Relaxed structures from a DFT study of these cases:
- an O vacancy with added H near the interface of amorphous Al2O3 on β-Ga2O3(-201)
- an O vacancy near the interface of amorphous Al2O3 on β-Ga2O3(-201)

They can include metastable forms and reference structures, such as a clean host or a free molecule. Learned potentials proposed many of the starting structures, and made any amorphous part.

A periodic cell (Al48Ga60HO161, charge +2, net moment 1 μB), relaxed in r2SCAN:
270
Lattice="10.5862 0 0 0.3246 10.5813 0 0 0 25.3893" pbc="T T T"
Al 0.472 9.935 0.038
Ga 5.969 8.686 0.102
Ga 3.691 6.666 0.236
Ga 7.845 0.149 0.45
Ga 9.891 2.26 0.365
Ga 1.722 4.243 0.415
O 3.408 4.859 0.791
O 5.463 6.947 0.761
O 1.018 2.67 1.032
O 0.436 5.521 1.038
O 7.618 9.061 0.989
O 4.768 9.963 1.09
O 9.603 0.476 1.173
O 6.202 4.027 1.186
O 8.406 6.131 1.156
O 6.666 1.44 1.272
O 3.878 1.908 1.267
O 2.608 7.707 1.264
O 10.495 8.497 1.298
O 1.855 10.434 1.307
O 8.778 3.387 1.375
Ga 6.45 5.891 2.031
Ga 4.338 3.771 2.108
Ga 2.081 1.611 2.239
Ga 1.046 7.187 2.244
Ga 8.696 8.023 2.184
Ga 3.211 9.277 2.183
Ga 5.063 0.798 2.46
Ga 7.269 2.902 2.531
Ga 9.368 4.951 2.485
Ga 10.851 10.113 2.638
O 4.934 5.321 3.126
O 7.123 7.364 3.139
O 2.757 3.225 3.154
O 3.317 0.377 3.308
O 9.902 6.714 3.252
O 5.506 2.524 3.353
O 7.67 4.637 3.37
O 2.08 6.032 3.416
O 4.296 8.182 3.405
O 1.496 8.832 3.405
O 9.258 9.449 3.437
O 0.632 1.087 3.474
O 10.525 3.918 3.537
O 6.471 10.244 3.496
O 8.342 1.756 3.597
Ga 3.783 6.5 3.975
Ga 5.991 8.529 4.024
Ga 1.653 4.367 4.074
Ga 7.801 0.095 4.17
Ga 10.019 2.264 4.167
Ga 9.76 6.875 5.136
Ga 3.197 0.511 5.173
Ga 5.382 2.64 5.222
Ga 7.567 4.762 5.229
Ga 1.387 8.946 5.256
O 4.905 0.943 5.717
O 9.278 5.195 5.722
O 0.858 7.267 5.736
O 7.086 3.069 5.753
O 3.075 9.418 5.752
O 4.224 3.838 5.944
O 1.494 4.481 5.935
O 6.409 5.957 5.946
O 3.668 6.599 5.873
O 8.61 8.049 5.943
O 5.867 8.701 5.902
O 7.691 0.251 6.005
O 2.063 1.709 5.966
O 9.877 2.385 6.007
O 10.795 10.162 5.977
Ga 0.509 1.126 6.993
Ga 8.11 2.018 7.028
Ga 2.682 3.246 6.979
Ga 10.294 4.135 6.997
Ga 4.855 5.375 6.952
Ga 1.902 6.225 6.964
Ga 7.057 7.48 6.962
Ga 4.102 8.343 6.953
Ga 9.238 9.579 6.989
Ga 6.259 10.473 6.984
O 9.322 0.765 8.012
O 6.55 1.434 8.017
O 0.924 2.891 8.001
O 8.736 3.563 8.024
O 3.108 5.012 7.992
O 0.353 5.65 8.01
O 5.281 7.113 7.981
O 2.529 7.77 7.962
O 7.463 9.216 7.993
O 4.72 9.882 7.988
O 1.545 0.057 8.225
O 3.726 2.183 8.213
O 5.894 4.311 8.218
O 8.084 6.414 8.22
O 10.27 8.516 8.225
Ga 3.243 0.499 8.766
Ga 5.406 2.638 8.798
Ga 7.578 4.751 8.811
Ga 9.779 6.838 8.792
Ga 1.385 8.951 8.772
Ga 5.175 7.232 9.846
Ga 9.198 0.891 9.866
Ga 0.794 3.026 9.857
Ga 2.986 5.132 9.86
Ga 7.348 9.343 9.851
O 0.305 1.344 10.426
O 2.491 3.454 10.424
O 6.861 7.669 10.441
O 9.032 9.793 10.437
O 4.674 5.57 10.451
O 3.127 0.629 10.632
O 10.219 4.213 10.645
O 4.004 8.422 10.612
O 1.253 9.077 10.635
O 6.193 10.547 10.628
O 8.043 2.087 10.654
O 5.297 2.757 10.667
O 7.472 4.869 10.684
O 1.829 6.319 10.662
O 9.665 6.966 10.662
Ga 1.352 0.263 11.625
Ga 6.479 1.51 11.648
Ga 2.458 7.852 11.648
Ga 4.636 9.962 11.613
Ga 3.535 2.393 11.671
Ga 8.669 3.633 11.664
Ga 5.699 4.507 11.718
Ga 0.264 5.743 11.676
Ga 7.893 6.599 11.704
Ga 10.09 8.713 11.655
O 4.744 1.16 12.732
O 1.992 1.781 12.664
O 4.133 3.935 12.69
O 6.332 6.04 12.728
O 8.542 8.132 12.683
O 2.874 9.599 12.658
O 10.707 10.261 12.651
O 6.929 3.269 12.761
O 9.115 5.386 12.784
O 0.681 7.517 12.772
O 5.658 8.892 12.848
O 7.499 0.436 12.874
O 9.706 2.569 12.869
O 1.292 4.673 12.874
O 3.452 6.836 12.957
Ga 9.212 0.882 13.347
Ga 0.826 2.986 13.383
Ga 7.357 9.316 13.353
Ga 2.968 5.137 13.458
Ga 5.155 7.239 13.462
Al 2.782 9.737 14.415
Al 4.673 1.195 14.524
Al 6.893 3.352 14.552
Al 9.136 5.457 14.594
Al 0.544 7.636 14.568
O 4.441 10.136 14.953
O 6.316 1.734 15.077
O 8.54 3.846 15.119
O 10.761 5.976 15.122
O 2.142 8.24 15.134
O 1.286 0.236 15.172
O 9.038 0.956 15.203
O 0.75 2.926 15.231
O 7.269 9.404 15.226
O 5.678 4.487 15.254
O 2.895 5.05 15.278
O 5.322 7.331 15.324
O 3.533 2.287 15.367
O 7.999 6.605 15.376
O 9.971 8.747 15.409
Al 7.269 0.488 16.009
Al 1.869 1.721 16.021
Al 6.392 6.019 15.96
Al 4.05 3.876 16.106
Al 9.706 2.776 16.221
Al 5.534 8.995 16.151
Al 10.506 10.364 16.151
Al 1.355 5.142 16.422
Al 8.445 8.197 16.359
Al 2.34 8.295 16.914
O 5.647 0.067 17.045
O 0.127 1.364 17.129
H 8.271 2.373 17.131
O 10.458 4.217 17.2
O 1.542 6.766 17.343
O 6.762 8.088 17.343
O 3.937 9.014 17.256
O 8.683 10.297 17.261
O 2.556 4.089 17.407
O 6.805 5.343 17.543
O 1.006 9.409 17.486
O 2.612 1 17.55
O 5.006 3.543 17.698
O 9.334 7.225 17.696
Al 4.096 0.108 17.885
Al 1.09 0.404 18.277
Al 8.211 6.014 18.365
Al 6.691 3.738 18.592
Al 0.371 7.439 18.628
Al 3.693 4.124 18.72
Al 7.73 0.478 18.804
Al 10.185 4.145 18.925
O 8.44 4.341 19.041
O 6.659 1.905 19.057
Al 6.584 8.28 19.106
O 4.378 0.457 19.643
O 3.979 5.623 19.592
O 10.677 5.811 19.561
O 1.995 7.961 19.648
O 7.501 6.872 19.734
O 4.868 8.349 19.703
O 7.475 9.644 19.75
O 9.101 0.648 19.905
O 0.407 2.903 19.883
O 10.206 8.675 19.919
O 1.107 0.184 19.958
O 3.434 2.934 20.013
Al 3.507 7.222 20.112
Al 5.171 2.093 20.165
O 5.844 3.925 20.271
Al 1.896 3.084 20.833
Al 4.397 9.729 20.777
Al 10.518 1.3 20.935
Al 1.216 9.158 20.92
Al 8.943 9.656 20.966
Al 5.039 5.332 21.146
Al 0.315 5.836 21.31
Al 7.984 6.516 21.399
O 1.663 4.691 21.656
O 9.231 5.26 21.845
O 4.071 6.851 21.769
O 2.905 9.447 21.763
O 5.482 1.651 21.904
O 8.645 8.061 21.938
O 10.565 10.257 21.931
O 1.532 1.832 21.963
O 6.382 6.227 22.012
O 0.856 7.384 21.971
O 5.532 9.376 22.064
O 9.455 2.219 22.216
O 7.787 0.03 22.327
O 4.342 4.317 22.514
Al 6.126 0.143 22.736
Al 5.471 7.654 22.799
Al 5.569 3.113 22.946
Al 8.879 3.749 22.903
Al 2.725 4.785 23.102
Al 9.245 0.674 23.257
O 7.165 3.706 23.476
Al 3.112 9.431 23.568
Al 1.742 1.745 23.693
Al 0.996 7.378 23.725
Al 8.633 8.277 23.72
O 6.912 7.95 23.953
O 3.065 0.554 24.093
O 2.148 3.436 24.105
O 2.252 6.154 24.142
O 9.884 7.031 24.229
O 4.281 8.179 24.161
O 1.528 8.966 24.243
O 0.233 1.047 24.349
O 9.755 4.144 24.395
O 9.415 9.733 24.394
O 5.267 2.414 24.504
O 6.175 10.515 24.475
O 8.257 1.671 24.672
Al 4.474 0.931 25.209
Al 6.857 2.863 25.244
Al 9.606 5.65 25.302

A periodic cell (Al48Ga60HO161, charge +3), relaxed in r2SCAN:
270
Lattice="10.5862 0 0 0.3246 10.5813 0 0 0 25.3893" pbc="T T T"
Al 0.443 9.886 0.032
Ga 5.911 8.64 0.113
Ga 9.858 2.204 0.331
Ga 3.65 6.619 0.266
Ga 1.708 4.176 0.448
Ga 7.795 0.114 0.453
O 3.381 4.818 0.807
O 5.418 6.907 0.777
O 7.628 8.981 0.915
O 0.973 2.604 1.012
O 9.57 0.43 1.142
O 0.423 5.448 1.058
O 8.404 6.063 1.147
O 4.743 9.929 1.103
O 8.593 3.31 1.208
O 6.641 1.387 1.308
O 3.84 1.876 1.289
O 6.135 4.015 1.251
O 2.573 7.684 1.267
O 10.467 8.46 1.295
O 1.823 10.4 1.305
Ga 4.306 3.743 2.138
Ga 6.387 5.854 2.059
Ga 2.049 1.574 2.245
Ga 8.672 8.001 2.191
Ga 3.179 9.25 2.199
Ga 1.019 7.172 2.259
Ga 5.027 0.766 2.491
Ga 9.32 4.974 2.512
Ga 7.216 2.87 2.58
Ga 10.822 10.092 2.631
O 2.697 3.208 3.142
O 7.092 7.337 3.122
O 4.888 5.297 3.168
O 3.283 0.351 3.321
O 9.869 6.71 3.262
O 5.463 2.492 3.381
O 7.653 4.601 3.379
O 2.04 6.016 3.421
O 4.268 8.155 3.409
O 1.466 8.817 3.409
O 9.224 9.436 3.42
O 0.597 1.064 3.47
O 10.474 3.88 3.479
O 6.454 10.203 3.491
O 8.326 1.73 3.586
Ga 3.739 6.484 4.001
Ga 5.962 8.497 4.037
Ga 1.597 4.352 4.067
Ga 7.773 0.075 4.179
Ga 9.993 2.241 4.179
Ga 3.169 0.511 5.188
Ga 7.542 4.762 5.247
Ga 9.733 6.886 5.154
Ga 5.351 2.638 5.251
Ga 1.357 8.955 5.263
O 4.881 0.935 5.719
O 7.065 3.064 5.748
O 9.261 5.194 5.706
O 0.833 7.275 5.738
O 3.047 9.417 5.755
O 4.196 3.849 5.945
O 1.455 4.485 5.925
O 6.384 5.965 5.942
O 3.635 6.606 5.886
O 8.58 8.063 5.942
O 5.841 8.699 5.906
O 7.667 0.259 6.006
O 2.036 1.721 5.96
O 9.852 2.395 6.008
O 10.765 10.176 5.973
Ga 0.484 1.139 6.997
Ga 8.088 2.03 7.036
Ga 2.653 3.26 6.978
Ga 10.269 4.151 7
Ga 4.829 5.386 6.958
Ga 1.875 6.241 6.972
Ga 7.03 7.49 6.97
Ga 4.076 8.353 6.963
Ga 9.213 9.592 6.997
Ga 6.238 10.48 6.993
O 9.302 0.785 8.015
O 6.526 1.449 8.017
O 0.903 2.912 7.997
O 8.709 3.582 8.022
O 3.082 5.027 7.987
O 0.323 5.669 8.01
O 5.261 7.125 7.983
O 2.503 7.787 7.969
O 7.444 9.232 7.999
O 4.699 9.892 7.99
O 1.525 0.077 8.222
O 3.707 2.2 8.207
O 5.874 4.326 8.218
O 8.063 6.426 8.218
O 10.248 8.533 8.225
Ga 3.226 0.516 8.762
Ga 5.384 2.654 8.801
Ga 7.554 4.769 8.822
Ga 9.753 6.86 8.8
Ga 1.36 8.974 8.775
Ga 0.785 3.071 9.85
Ga 5.164 7.266 9.847
Ga 9.188 0.935 9.87
Ga 2.975 5.172 9.854
Ga 7.339 9.378 9.859
O 0.293 1.394 10.427
O 2.482 3.495 10.421
O 6.847 7.705 10.443
O 9.022 9.838 10.438
O 4.66 5.607 10.456
O 5.868 0.014 10.626
O 3.128 0.665 10.624
O 10.208 4.262 10.64
O 1.817 6.378 10.627
O 4.002 8.467 10.607
O 1.234 9.134 10.637
O 8.041 2.135 10.663
O 5.294 2.793 10.669
O 7.452 4.91 10.695
O 9.635 7.014 10.67
Ga 1.342 0.303 11.616
Ga 0.254 5.807 11.647
Ga 2.447 7.905 11.624
Ga 4.638 10.007 11.607
Ga 6.48 1.549 11.652
Ga 3.547 2.428 11.653
Ga 8.661 3.687 11.664
Ga 5.696 4.553 11.725
Ga 7.874 6.662 11.725
Ga 10.06 8.781 11.676
O 2.006 1.817 12.634
O 4.751 1.202 12.741
O 4.13 3.975 12.687
O 6.313 6.093 12.743
O 0.677 7.566 12.739
O 8.508 8.205 12.701
O 2.869 9.644 12.652
O 10.687 10.337 12.664
O 6.93 3.309 12.78
O 1.298 4.752 12.833
O 9.092 5.433 12.796
O 7.499 0.504 12.898
O 9.709 2.652 12.887
O 3.439 6.905 12.947
O 5.661 8.962 12.855
Ga 0.862 3.051 13.293
Ga 9.196 0.968 13.374
Ga 2.974 5.198 13.422
Ga 7.345 9.403 13.425
Ga 5.14 7.316 13.451
Al 2.788 9.779 14.404
Al 4.686 1.222 14.531
Al 0.557 7.674 14.521
Al 6.889 3.36 14.563
Al 9.126 5.509 14.596
O 4.43 10.175 14.977
O 1.302 0.3 15.145
O 6.299 1.769 15.148
O 0.866 3.036 15.142
O 10.761 6.022 15.1
O 2.121 8.305 15.146
O 9.103 1.158 15.246
O 8.533 3.881 15.189
O 5.679 4.526 15.231
O 2.908 5.114 15.245
O 5.299 7.399 15.323
O 9.987 8.804 15.283
O 7.213 9.505 15.291
O 3.536 2.313 15.366
O 7.992 6.666 15.368
Al 6.366 6.083 15.899
Al 1.882 1.769 16.029
Al 9.869 2.844 16.019
Al 4.045 3.916 16.045
Al 10.551 10.43 16.024
Al 5.498 9.053 16.185
Al 8.443 8.31 16.272
Al 7.122 0.65 16.375
Al 1.373 5.21 16.373
Al 2.242 8.42 16.933
O 0.144 1.539 17.023
O 5.546 0.09 17.148
O 10.473 4.255 17.137
O 8.812 10.084 17.106
O 1.5 6.841 17.326
O 3.852 9.077 17.295
O 2.574 4.183 17.385
O 6.754 8.138 17.375
O 6.748 5.401 17.489
O 0.912 9.582 17.477
O 2.525 1.098 17.622
O 7.496 2.14 17.638
O 4.991 3.485 17.631
O 9.312 7.3 17.704
Al 3.975 0.154 17.936
H 8.195 1.845 18.262
Al 6.697 3.748 18.33
Al 8.156 6.074 18.311
Al 0.884 0.615 18.375
Al 3.715 4.119 18.673
Al 0.374 7.356 18.671
Al 9.269 9.876 18.771
Al 10.178 4.163 18.861
O 8.427 4.379 18.927
Al 6.627 8.33 19.128
O 9.598 0.813 19.316
O 4.12 5.597 19.561
O 10.687 5.78 19.57
O 2.025 7.897 19.649
O 4.413 0.528 19.711
O 4.898 8.408 19.7
O 7.8 9.531 19.75
O 0.417 2.946 19.845
O 7.475 6.851 19.752
O 10.222 8.692 19.805
O 1.312 0.152 19.995
O 3.339 3.018 20.038
O 5.89 3.619 20.078
Al 3.577 7.207 20.068
Al 4.868 2.143 20.391
Al 4.372 9.739 20.808
Al 10.533 1.266 20.868
Al 1.812 3.138 20.871
Al 1.253 9.132 20.854
Al 5.052 5.279 21.13
Al 8.917 9.398 21.221
Al 0.304 5.83 21.326
Al 7.975 6.398 21.399
O 1.66 4.714 21.699
O 4.105 6.811 21.733
O 9.241 5.175 21.823
O 2.911 9.402 21.8
O 10.484 10.225 21.808
O 5.421 1.645 22.013
O 1.494 1.847 21.968
O 6.383 6.105 22.012
O 0.822 7.383 21.977
O 5.56 9.343 22.043
O 9.412 2.147 22.14
O 8.628 7.888 22.072
O 8.078 10.56 22.314
O 4.361 4.245 22.474
Al 6.105 0.108 22.777
Al 5.459 7.61 22.8
Al 8.897 3.676 22.887
Al 5.596 3.103 23.075
Al 2.743 4.756 23.129
Al 9.214 0.639 23.245
O 7.203 3.697 23.511
Al 3.1 9.408 23.602
Al 1.732 1.718 23.701
Al 0.993 7.344 23.73
Al 8.6 8.143 23.873
O 6.861 7.867 23.975
O 3.067 0.541 24.099
O 2.176 3.4 24.118
O 2.281 6.142 24.138
O 4.276 8.161 24.152
O 1.515 8.934 24.248
O 0.212 0.997 24.306
O 9.901 6.932 24.27
O 9.426 9.652 24.341
O 9.802 4.046 24.371
O 6.156 10.475 24.498
O 8.225 1.576 24.623
O 5.32 2.408 24.61
Al 4.475 0.918 25.246
Al 9.614 5.535 25.315
Al 6.949 2.869 25.355

A periodic cell (Al48Ga60HO161, charge +3), relaxed in r2SCAN:
270
Lattice="10.5862 0 0 0.3246 10.5813 0 0 0 25.3893" pbc="T T T"
Al 0.459 9.913 0.033
Ga 5.967 8.667 0.117
Ga 3.683 6.649 0.233
Ga 7.834 0.133 0.439
Ga 9.882 2.24 0.363
Ga 1.708 4.233 0.406
O 3.395 4.844 0.797
O 5.451 6.934 0.776
O 1.008 2.662 1.036
O 0.421 5.511 1.044
O 7.603 9.057 1.015
O 4.764 9.95 1.088
O 9.591 0.462 1.177
O 6.196 4.013 1.183
O 8.395 6.123 1.161
O 6.66 1.428 1.273
O 3.87 1.893 1.262
O 2.604 7.691 1.269
O 10.485 8.485 1.303
O 1.848 10.421 1.308
O 8.782 3.372 1.385
Ga 6.449 5.879 2.031
Ga 4.333 3.76 2.102
Ga 2.076 1.601 2.232
Ga 1.038 7.176 2.237
Ga 8.69 8.015 2.187
Ga 3.204 9.268 2.175
Ga 5.062 0.791 2.449
Ga 7.268 2.893 2.522
Ga 9.371 4.94 2.477
Ga 10.845 10.106 2.633
O 4.932 5.308 3.132
O 2.756 3.21 3.162
O 7.12 7.353 3.153
O 3.316 0.37 3.306
O 9.897 6.706 3.254
O 5.504 2.518 3.351
O 7.668 4.63 3.367
O 2.07 6.031 3.425
O 4.287 8.184 3.414
O 1.492 8.826 3.405
O 0.63 1.077 3.481
O 9.259 9.439 3.453
O 6.46 10.247 3.511
O 8.331 1.757 3.612
O 10.517 3.918 3.553
Ga 3.779 6.495 3.961
Ga 5.986 8.528 4.015
Ga 1.651 4.36 4.065
Ga 7.798 0.091 4.164
Ga 10.015 2.259 4.16
Ga 9.759 6.88 5.125
Ga 3.198 0.517 5.16
Ga 5.383 2.645 5.209
Ga 7.566 4.766 5.216
Ga 1.386 8.952 5.245
O 4.896 0.959 5.736
O 9.268 5.209 5.739
O 7.078 3.083 5.773
O 0.847 7.283 5.754
O 3.065 9.436 5.769
O 4.228 3.842 5.947
O 1.491 4.488 5.935
O 3.665 6.608 5.87
O 5.865 8.711 5.902
O 7.693 0.26 6.008
O 2.07 1.712 5.974
O 9.877 2.39 6.009
O 6.413 5.96 5.951
O 8.616 8.052 5.954
O 10.802 10.165 5.992
Ga 4.854 5.384 6.934
Ga 7.057 7.489 6.948
Ga 4.103 8.352 6.939
Ga 0.513 1.133 6.983
Ga 8.114 2.025 7.02
Ga 2.685 3.254 6.965
Ga 10.296 4.144 6.984
Ga 1.903 6.235 6.952
Ga 9.24 9.586 6.98
Ga 6.261 10.482 6.975
O 9.326 0.778 8.02
O 6.561 1.438 8.038
O 0.929 2.903 7.997
O 8.745 3.565 8.041
O 3.108 5.026 7.985
O 0.358 5.655 8.022
O 5.282 7.126 7.973
O 2.535 7.778 7.974
O 7.467 9.23 7.993
O 4.73 9.886 8.002
O 3.719 2.208 8.234
O 5.883 4.333 8.231
O 8.073 6.437 8.237
O 1.535 0.084 8.254
O 10.26 8.54 8.25
Ga 3.248 0.511 8.75
Ga 5.409 2.65 8.784
Ga 7.576 4.763 8.785
Ga 9.779 6.85 8.775
Ga 1.385 8.965 8.759
Ga 0.81 3.053 9.834
Ga 2.985 5.168 9.835
Ga 5.171 7.265 9.82
Ga 7.355 9.373 9.834
Ga 9.214 0.912 9.859
O 2.491 3.501 10.443
O 6.848 7.711 10.446
O 0.299 1.397 10.468
O 4.662 5.612 10.454
O 9.023 9.832 10.468
O 3.147 0.657 10.631
O 1.834 6.365 10.647
O 4.017 8.453 10.62
O 1.248 9.114 10.639
O 8.081 2.094 10.718
O 5.318 2.783 10.673
O 10.245 4.235 10.66
O 7.472 4.881 10.677
O 9.654 6.986 10.664
O 6.222 10.573 10.66
Ga 1.366 0.286 11.61
Ga 3.559 2.425 11.643
Ga 8.689 3.67 11.642
Ga 0.285 5.787 11.639
Ga 2.462 7.894 11.632
Ga 4.649 9.988 11.604
Ga 6.5 1.526 11.661
Ga 5.697 4.542 11.681
Ga 7.884 6.637 11.664
Ga 10.088 8.755 11.657
O 4.764 1.196 12.743
O 2.026 1.804 12.655
O 4.148 3.966 12.705
O 6.335 6.066 12.709
O 8.544 8.148 12.703
O 2.869 9.628 12.659
O 10.707 10.318 12.671
O 6.929 3.295 12.788
O 9.085 5.39 12.77
O 0.659 7.56 12.774
O 1.3 4.749 12.879
O 5.67 8.944 12.867
O 7.514 0.496 12.97
O 9.693 2.708 12.982
O 3.443 6.886 12.951
Ga 0.883 3.038 13.31
Ga 9.242 0.969 13.362
Ga 5.157 7.275 13.412
Ga 7.377 9.353 13.366
Ga 2.986 5.187 13.456
Al 2.74 9.756 14.413
Al 4.633 1.198 14.513
Al 6.716 3.362 14.519
Al 9.116 5.573 14.511
Al 0.505 7.703 14.562
O 4.398 10.15 14.955
O 10.705 6.029 15.109
O 1.301 0.306 15.177
O 9.219 1.211 15.224
O 6.273 1.748 15.156
O 0.924 3.001 15.184
O 2.082 8.283 15.154
O 8.403 3.922 15.341
O 5.637 4.559 15.259
O 2.881 5.122 15.284
O 7.94 6.632 15.291
O 5.243 7.347 15.286
O 7.24 9.393 15.263
O 3.583 2.336 15.387
O 9.907 8.827 15.411
Al 1.977 1.737 16.027
Al 6.342 6.125 15.997
Al 6.996 0.409 16.128
Al 10 2.718 16.081
Al 4.021 3.955 16.122
H 8.062 4.331 16.195
Al 5.396 8.956 16.156
Al 10.496 10.447 16.16
Al 8.411 8.125 16.299
Al 1.339 5.194 16.411
Al 2.232 8.325 16.955
O 10.4 4.186 17.14
O 5.845 10.561 17.07
O 0.136 1.463 17.168
O 8.288 0.057 17.261
O 1.434 6.791 17.335
O 6.681 7.971 17.295
O 3.853 8.983 17.264
O 2.51 4.111 17.404
O 7.029 5.221 17.389
O 0.958 9.518 17.441
O 2.605 1.014 17.576
O 4.989 3.695 17.695
O 9.285 7.223 17.655
Al 4.012 0.037 17.966
Al 1.053 0.457 18.319
Al 8.315 5.939 18.407
Al 6.638 3.76 18.651
Al 3.643 4.148 18.733
Al 0.298 7.447 18.705
Al 7.743 0.526 18.917
Al 10.2 4.052 18.905
O 6.598 1.924 18.953
O 8.445 4.197 19.001
Al 6.589 8.225 19.096
O 10.587 5.744 19.52
O 3.974 5.626 19.601
O 2.014 7.939 19.584
O 4.365 0.435 19.678
O 7.472 6.771 19.708
O 4.875 8.343 19.689
O 7.502 9.595 19.686
O 0.454 2.845 19.839
O 9.103 0.695 19.936
O 10.231 8.588 19.918
O 1.136 0.161 19.973
O 3.433 2.917 19.987
Al 3.503 7.225 20.127
Al 5.144 2.078 20.173
O 5.837 3.922 20.289
Al 1.901 3.039 20.841
Al 4.39 9.699 20.81
Al 10.502 1.254 20.947
Al 1.171 9.096 20.874
Al 9.022 9.585 20.913
Al 5.02 5.33 21.174
Al 0.283 5.801 21.293
Al 7.971 6.488 21.414
O 1.646 4.654 21.627
O 9.208 5.216 21.827
O 4.072 6.843 21.773
O 2.894 9.385 21.753
O 5.498 1.635 21.892
O 8.615 8.025 21.938
O 10.575 10.211 21.933
O 1.539 1.796 21.967
O 6.37 6.208 22.025
O 0.883 7.309 21.967
O 5.539 9.353 22.072
O 9.477 2.199 22.241
O 8.125 10.564 22.299
O 4.317 4.287 22.505
Al 6.15 0.116 22.733
Al 5.472 7.64 22.822
Al 5.557 3.094 22.949
Al 8.873 3.716 22.915
Al 2.694 4.756 23.096
Al 9.238 0.64 23.245
O 7.152 3.687 23.473
Al 3.089 9.395 23.563
Al 1.732 1.712 23.699
Al 0.986 7.343 23.715
Al 8.617 8.263 23.705
O 6.901 7.931 23.975
O 3.056 0.52 24.086
O 2.129 3.408 24.102
O 2.24 6.117 24.151
O 9.871 7.016 24.222
O 4.266 8.153 24.166
O 1.511 8.931 24.245
O 0.226 1.014 24.355
O 9.744 4.136 24.401
O 9.395 9.715 24.4
O 5.25 2.395 24.501
O 6.183 10.503 24.474
O 8.248 1.659 24.672
Al 4.464 0.906 25.201
Al 6.842 2.843 25.24
Al 9.591 5.644 25.3
